DFT results

hybrid DFT (HSE06) predicts that rorisite (CaFCl) (-1.2% biaxial strain in the (001) plane) has a theoretical direct band gap of 7.300 eV.